| Crystal | Symmetry | Theory | Result |
|---|---|---|---|
| TiSiSb | P4/nmm | PBE | ρ 6.04 g/cm3; E_compound − E_competing phases 44 meV per atom; E_coh per atom 4.65 eV/atom; Fermi-level density of states 0.46 per eV per atom |
| LaCrOS2 | Pnma | r²SCAN | ρ 5.09 g/cm3; E_compound − E_competing phases -27 meV per atom; E_coh per atom 5.52 eV/atom |
| Ti2FeRu | Fm-3m | r²SCAN | total magnetic moment per atom 0.00 μB per atom |
| CoVO4 | C2/m | r2SCAN+U+rVV10 | total magnetic moment per atom 0.00 μB per atom |
| MnZrW2I12 | P2/m | r2SCAN+U+rVV10 | mean atomic volume 37.9 Å3/atom |
| LiCo4As2 | P4_2/mnm | a learned potential, which relaxed it where DFT didn't | MLFF-relaxed volume 12.93 Å3/atom; energy of formation from structural optimisation using only a machine-learning force field -0.244 eV/atom; energy relative to competing phases after MLIP-only relaxation 103 meV per atom |
| Na2CrTiO4 | C2/m | r2SCAN+U | ρ 4.11 g/cm3; E_compound − E_competing phases 23 meV per atom |
| LiTlCl2 | I4/mcm | r²SCAN | mean atomic volume 24.1 Å3/atom |
| Cs2PbHgF6 | R-3 | an optimally tuned hybrid with spin-orbit coupling | computed bandgap energy 5.00 eV |
| nepheline (NaAlSiO4) | P6_3 | DD-r2SCANH | energy by which the lowest direct gap exceeds the band gap with the DD-r2SCANH functional 0.03 eV |
| NaBaAgC4 | R3m | r²SCAN | mean atomic volume 27.1 Å3/atom |
| MgNiH4 | Cmcm | r²SCAN | ρ 3.32 g/cm3; E_coh per atom 2.76 eV/atom; Fermi-level density of states 0.149 per eV per atom |